DFT results

## magnesium-containing Σ = 3 (110) twist boundary in body-centred cubic Mo, replacing Mo, 4.75 solute atoms per nm²
r²SCAN results
remark: the solute's site lies off the boundary plane
shortest magnesium-molybdenum distance: 2.73 Å
shortest magnesium-magnesium distance: 2.73 Å
QTAIM (Bader) atomic charge of the Mg solute: 1.54 e
expansion normal to the boundary relative to the clean boundary: 0.05 Å